{"formula": "Sr5Ge3", "sg": "I4/mcm", "case": "In substituting for Ge (8-fold site), 1 in 12", "xc": "HSE06", "density of states within about 0.4 eV of the Fermi level [states/eV per atom]": 0.477}